We ran r²SCAN on germanium at the Σ3 (112)[1-10] symmetric tilt grain boundary in fcc rhodium (one solute atom per 0.71 nm²) (remark: not checked against measurements) and found that its E(solute at its as-cleaved free-surface site) − E(solute on a substitutional site in bulk Rh) is -0.97 eV.